With ωB97M-V/C-PCM//B3LYP-D4, we obtain for the reaction of H3O⁺(aq) with the AlP model cluster AlCl2(H2O)-PH2 that hydrolyzes the Al–P bond (3 additional explicit water molecules, 1 M etchant, hydrolysis) (remark: this method missed its lab check; the vibrations don't confirm a saddle; includes the metal's uptake of water; the metal may hold too few waters) a Gibbs energy at 25 °C of the second transition state, where the aluminum–phosphorus bond breaks, referenced to infinitely separated reactants of -81.8 kJ mol⁻¹.
With DD-r2SCAN, we obtain for Cu_La in hexagonal lanthanum(III) oxide (spin state with total moment 2 μB for defect charge +2 and 1 μB for defect charge +1) (remark: it has rearranged away from the named sites; the same atoms are lower as another defect; the host also self-traps holes; such values missed their lab check) a vertical hole photoionization energy of the defect in charge state +2 of 2.23 eV.